The reaction AsH3(g) + H* → AsH2* + H2(g) (exchange with a surface group; the two bonds swap partners) at a surface Si atom on H-terminated Si(111) (1.15 nm² cell) was studied in RPBE//r2SCAN+rVV10 (remark: not checked against measurements), where its activation energy E<sub>a</sub> measured from the adsorbed state equals 2.08 eV, its TS energy relative to isolated reactants equals 2.15 eV, its E(TS) − E(adsorbed products) equals 2.27 eV and its overall ΔE‡ including the desorption step (greatest rise from any state to any that follows it) equals 2.15 eV. Within ωB97M-V//r2SCAN+rVV10 with a CCSD(T) cluster correction, the reaction O-SiMe3* + NH3 → O-H* + SiMe3(NH2) (inhibitor's displacement; following O-H* + SiMe3(NMe2) → O-SiMe3* + HNMe2; the grafted Si is bonded to one O of the surface) on hydroxylated α-cristobalite SiO<sub>2</sub>(101) with 4.9 single silanols per nm² (1.63 nm² cell) (remark: not checked against measurements; a higher saddle may lie on the way) is found to have an E<sub>a</sub> from the adsorbed state of 1.76 eV, an E<sub>TS</sub> relative to separated reactants of 1.11 eV, a reverse activation barrier measured from the adsorbed final state of 0.82 eV and an E<sub>a</sub>,overall incl. desorption (largest energy increase from any state to a later one) of 1.76 eV. The reaction N-H* + N-Si(SiCl3)Cl2* → (N)2Si(SiCl3)Cl* + HCl (later ligand exchange; following N-H* + Si2Cl6 → N-Si(SiCl3)Cl2* + HCl; the grafted Si is bonded to one NH of the surface; SiCl3 = trichlorosilyl) on β-Si<sub>3</sub>N<sub>4</sub>(0001) with 6.0 surface NH<sub>2</sub> and 6.0 surface NH species per square nanometre (1.50 nm² cell) was studied in ωB97M-V//r2SCAN+rVV10 with a CCSD(T) cluster correction (remark: r2SCAN+rVV10 missed its lab check on barriers; may be largely strain; the saddle may be that of another motion), where its forward activation energy equals 1.50 eV. The reaction SiH2* → SiH* + H* (decomposition of an adsorbed fragment; the group's H moves to a surface Si atom that is two bonds from its site) bridging the two atoms of one dimer (Si and Si) on Si(001)-(2×1), otherwise clean, 1 subsurface Ge atom under the site (2.36 nm² cell) was studied in r2SCAN+rVV10 (remark: this method missed its lab check on barriers; the path was followed in a higher electronic state), where its forward activation energy equals 1.07 eV and its reverse barrier equals 1.01 eV.